Computed values

Formula  Case  Method  Remark  Surface stress f_xx (x along the 5.09 Å cell edge, tensile > 0) [N/m]  Diagonal component of the surface stress tensor perpendicular to the 5.09 Å lattice vector (tension taken as positive) [N/m]  abs. shear surface stress (along the 5.09 Å cell axis) [N/m]
a free-standing (011) film of 8 cation layers cut from monoclinic (P21/c) HfO2  with 3 × (O replaced by NH) on each face per 37 Å² cell  r²SCAN+rVV10  not checked against measurements  -2.51  2.30  0.69